Formula  Space group  Case  Theory  Result
RbOH·H2O  Cmc2_1, no. 36  -  r2SCAN  volume per atom 11.5 Å^3/atom
KNbWO6  Imma, no. 74  -  r2SCAN  calculated band-gap energy 3.16 eV
BaSrO2  P4/mmm  -  r2SCANh  magnetic moment 0.00 Bohr magnetons per atom
Rh2B3  C2/m, no. 12  spin-unpolarized  r2SCAN  E_f -0.19 eV per atom
Li7SbS2  Immm, no. 71  -  PBE  volume per atom 16.8 Å^3/atom
SrHgCdF6  P-6, no. 174  -  r2SCAN  volume per atom 13.0 Å^3/atom
EuAu2Ga2  I4/mmm  -  r2SCAN  E_f -0.63 eV per atom
ScNiGeSi  Cmcm  -  r2SCAN  E_f -0.63 eV per atom
n = 3 Ruddlesden–Popper Sr4Ti3O10  -  substrate: SrTiO3(001)  r2SCAN  in-plane strain for the best simple epitaxial match to (001)-oriented SrTiO3 0.1 %; in-plane strain for the best match to the SrTiO3(001) substrate without symmetry breaking 0.1 %; area of the smallest interface cell matching the SrTiO3(001) substrate to within 2% 15 Å²
PbSnAs2  P3m1, no. 156  -  r2SCAN  E_f 0.00 eV per atom
HgPt2I6  I4/mcm, no. 140  -  r2SCAN+rVV10  volume per atom 40.6 Å^3/atom
LiMnH2  P4/mmm  -  r2SCAN  volume per atom 7.7 Å^3/atom
Pb3FeAs8O24  P2/m, no. 10  -  r2SCAN+U  calculated band-gap energy 2.72 eV
Ta2ReRuSb2  I-42d, no. 122  -  PBE  E_f -0.08 eV per atom
MnHfBr6  P-31c  -  r2SCAN+U+rVV10  E_f -1.47 eV per atom
Hg2S  Pnma, no. 62  -  HSE06  calculated band-gap energy 1.24 eV
TbThN2F  P3m1, no. 156  -  r2SCAN  E_f -2.52 eV per atom
Ba5W2O11  P1, no. 1  -  r2SCAN  density ρ 6.19 g cm⁻³; decomposition energy ΔEd (compound minus competing phases) 53 meV/atom; E_coh per atom 6.08 eV per atom
TlInO2F2  Fdd2  -  r2SCAN  density ρ 8.07 g cm⁻³; decomposition energy ΔEd (compound minus competing phases) -3 meV/atom; E_coh per atom 3.83 eV per atom
Sc2CuHg  Fm-3m, no. 225  -  r2SCAN  E_f -0.35 eV per atom
TiNb2Ge2  P4/mbm, no. 127  spin-unpolarized  r2SCAN  B0 176 GPa
LiRuB  Fddd, no. 70  -  r2SCAN  B0 147 GPa
NaNiVF6  R3, no. 146  -  r2SCAN+U  calculated band-gap energy 1.91 eV
Be2PN3  Cmc21  -  derived from the RPA on formation and cohesion (on PBEsol's orbitals)  RPA formation energy per N atom -2.15 eV
LiSiB  Pnma  -  HSE06  calculated minimum vertical gap between the valence and conduction bands 0.26 eV; density ρ 2.38 g cm⁻³; decomposition energy ΔEd (compound minus competing phases) 132 meV/atom
TiVMn2Ga  I4mm  -  r2SCAN  volume per atom 14.5 Å^3/atom
LiBe4AlN4  P2/m, no. 10  -  HSE06  calculated band-gap energy 5.58 eV
Hf2Zr2Zn3  P6/mmm, no. 191  -  r2SCAN  volume per atom 18.5 Å^3/atom
TlY2F7  C2/m  -  PBE  E_f -3.62 eV per atom
CrThTe3  Pnma  -  r2SCAN fit to orders, Monte Carlo  Curie temperature from energy mapping 152 K
NaCoSi  P4/nmm, no. 129  -  r2SCAN  E_f -0.16 eV per atom
Cs2SnGeCl6  Fm-3m, no. 225  -  r2SCAN+rVV10  E_f -1.64 eV per atom